DFT results

Sr2AlNbO6 (Fm-3m) / r²SCAN+rVV10 / volumetric mass density: 5.54 g/cm3 / E_compound − E_competing phases: -67 meV per atom / cohesive energy per atom: 6.52 eV per atom
monoclinic AsC2Th2 (C2/m, no. 12), spin-orbit: if heavy / Ziman's formula (on r²SCAN's electron-phonon coupling, with PBEsol's spin-orbit correction) / relative increase in electron-phonon resistivity with temperature at 300 K in r²SCAN (spin-orbit correction included, if any): 0.405 % per K